First-principles data

At the LAK ΔSCF on r2SCAN geometries level, an O atom (of a hydroxyl; neighbours In at 2.10 Å (which has 5 O), In at 2.23 Å (6 O); H at 0.969 Å; 0.97 Å from the defect) at interstitial H (charge -1; as a hydroxyl; nearest metals In at 2.5 Å, In at 2.6 Å, In at 2.6 Å, Ga at 2.7 Å and Zn at 3.0 Å) in amorphous multicomponent oxide with In, Ga and Zn cations in a mole ratio of 5:1:3 (remark: a learned potential made the glass; it may ionize in a larger cell; metals trap two of the electrons, and in HSE06 such forms are almost never as stable as charge +1; without the cell's charged background, about 0.2 eV higher per unit of positive charge) shows an oxygen 1s core-level binding energy minus its mean value in the film without defects of 1.84 eV.
At the r2SCAN+rVV10 level, S on O's site near the interface of amorphous HfO2 on monolayer MoS2 (6.0 Å into the amorphous HfO2 from interface 1, at a site bonded to 3 Hf) (remark: one site in one model; the same calculation in HSE06 missed its lab check) shows a defect level (+2/0) above the valence band edge of monolayer MoS2 of 0.65 eV.
At the DD-PBE0 on HSE06 geometries level, the In_Hf defect in polar orthorhombic HfO2 (No. 29) (charge +1, spin 1, about C1 symmetry, nucleus: Hf with 7 O at 2.03 to 2.18 Å, 3.16 Å from the atom with the most spin) (remark: a lower, rearranged state exists; the electron may be partly the host's own) shows a local spin population from Voronoi analysis of -0.022 electrons.
According to r2SCAN with HSE06 band edges, Bi on Te's site in α-TeO2 (P41212) (remark: a charge may not be stable; a further charge may be stable; this method missed its lab check) has a highest stable charge state of 1 e and a lowest thermodynamically stable charge state of -1 e.
According to RPBE//rev-vdW-DF2, cyclo[CH2CH2CH2CH2CH2CH2CH2CH2]_ads → cyclo[CH2CH2CH2CH2CH2CH2CH2CH]_ads + H_ads at the iridium (100) surface has a transition-state energy relative to the gas-phase reactant of 0.84 eV.
At the LAK on r2SCAN geometries level, an O atom (bonded to 3 In and 1 Ga; 2.72 Å from the defect) at an O vacancy (charge 0; the missing O was bonded to 2 In and 2 Ga; nearest metals Ga at 1.6 Å, In at 2.0 Å, In at 2.2 Å, Ga at 2.2 Å and Zn at 3.5 Å) in amorphous multicomponent oxide with In, Ga and Zn cations in a mole ratio of 2:3:1 (remark: such values missed their lab check; a learned potential made the glass) shows a ¹⁷O NMR quadrupolar coupling parameter C_Q of 0.52 MHz.
According to LAK on r2SCAN geometries, 3C-SiC (F-43m) with S on 3.12% of the C sites (1.5×10²¹ cm⁻³) (periodic array of neutral dopants, at the undoped r2SCAN lattice, no spin-orbit coupling) (remark: not checked against measurements) has a root-mean-square matrix element for electron scattering by dopants, multiplied by the cell volume, at wavevector transfer 1.44 Å⁻¹ and 0.00 eV from the band edge of 140 eV Å³.
At the r²SCAN level, C migration by the interstitial mechanism in WSi2 (I4/mmm) (at the highest saddle for diffusion within the (001) plane, C next to 2 Si and 2 W, host Si displaced off the lattice sites) shows a shortest carbon-silicon distance of 1.72 angstrom, a shortest carbon-tungsten distance of 2.03 angstrom, a C offset from the closest perfect-lattice Si position (a vacancy) of 1.01 angstrom and a jump length of C of 1.16 angstrom.
At the optB88-vdW//rev-vdW-DF2 level, the surface reaction Si3H8* → SiH3SiH2* + SiH3* on the (011) face of MnP-type RhSi (lattice axes ordered b < a < c) with Si termination and 12.6 preadsorbed Si per nm² (slab cell with a surface area of 1.58 nm²) (remark: not checked against measurements; the search may have missed a lower arrangement of the layer) shows a ΔEr (each adsorbed species calculated separately) of -0.97 eV.
According to HSE, the (F_O–Zr_La) defect complex in A-La2O3 (charge -1, spin 1/2, on the O site with 6 La at a mean 2.73 Å, about C1 symmetry, nucleus: La with 7 O at 2.31 to 2.74 Å, 3.85 Å from the atom with the most spin) (remark: the cell is far too small for this state; the isotropic part lacks core polarization) has a lanthanum-139 principal hyperfine constant closest to zero of 22.0 MHz, an intermediate-magnitude principal value of the ¹³⁹La hyperfine tensor of 23.0 MHz and a principal ¹³⁹La hyperfine coupling of largest magnitude of 23.3 MHz.
At the r2SCAN-D4/SMD//B3LYP-D4 level, the attack of two HF on the Si–N bond of Si(OSiH3)3–NHSiH3 (SiON cluster model) in water (microsolvated by 3 additional H2O, c(preassociated etchant) = 1 mol/L, associative path) (remark: this method missed its lab check; the change with temperature is unreliable; ωB97M-V's Si-N barriers are far below those from measured etch rates) shows a log10(k_Eyring/s⁻¹) per bond at 80 °C with 1 mol/L pre-associated etchant of 4.1.
According to B3LYP-D4/C-PCM, the first transition state in the aqueous cleavage of the Si-Si bond of SiH(OH)2-SiH3 (a cluster model of silicon) by HF2⁻ with NH4⁺ (3 further explicit waters, etchant at 1 mol/L, its parts already together, associative path; at this point: Si-F forms) has a d(Si–Si) for the bond to the leaving group of 2.339 angstrom, an imaginary frequency magnitude of 71 cm^-1, a bond-forming Si–F distance of 2.241 angstrom and an angle θ between the incipient bond and the bond to the leaving group (LG) of 78 degrees.
At the ωB97X-D3(BJ) level, the transition state of the gas-phase ligand exchange PtH2(CH3)Cp + SiH4 → PtH3Cp + SiH3CH3 (singlet path) shows a r(Si–C) for the bond being formed of 2.43 angstrom and a BO_Mayer(Si–C) of the forming bond of 0.47.
According to r2SCAN molecular dynamics, the recoil ejection of TiCl from the surface of initially clean TiN(100) with 8.4 Cl atoms added per nm² (individual trajectory after a 10.87 eV surface-normal kick toward the vacuum on TiCl as a whole, linked to the slab by 5 Ti–N bonds, its Ti located 2.21 Å below the uppermost atom, 0.71 nm² cell at 0 K) has a largest force drawing TiCl back toward the surface of 3.26 eV/Å, an upward displacement of the TiCl at maximum restoring force of 1.20 angstrom, an ejection angle from the surface normal as the TiCl clears the surface of 1 degrees, an in-plane translational energy of TiCl on leaving the surface of 0.00 eV, an internal kinetic energy E_kin,int of TiCl on clearing the surface of 0.01 eV and a slab KE as the TiCl fragment clears the surface of 2.28 eV.
According to LAK on r2SCAN geometries, tellurium-doped P6₃mc AlN with 1.39% substitution on the nitrogen sublattice (6.7×10²⁰ dopant atoms/cm³) (neutral dopant superlattice, lattice fixed at the undoped r2SCAN value, Cs site, without SOC) (remark: not checked against measurements) has a theoretical mean position of the lowest impurity band in the majority spin channel within the gap above E_VBM of 0.68 eV, a theoretical lower edge of the lowest majority-spin in-gap impurity band relative to the VBM of 0.47 eV, a theoretical lowest spin-majority gap impurity band, upper edge above the VBM of 0.90 eV, a fractional occupation of the lowest-energy majority-spin impurity band in the gap of 100 %, a PDOS weight on Te of the lowest majority-spin in-gap impurity state of 39 % and a share on Te's neighbours of the lowest majority-spin impurity band in the gap of 7 %.
According to PBE0-D3(BJ)/SMD//B3LYP-D4 with no outer waters and a literature proton hydration energy, the deprotonation of aqueous [Co(C2H8N2)(H2O)4]³⁺ to give [Co(C2H8N2)(OH)(H2O)3]²⁺ and H⁺ (ligand, in any protonation state: ethylenediamine) (remark: the same calculation in ωB97M-V/SMD missed its lab check; the method's mean absolute error on like measurements is 4.1 log units) has a negative base-10 logarithm of the acid dissociation constant at 25 °C of -1.4.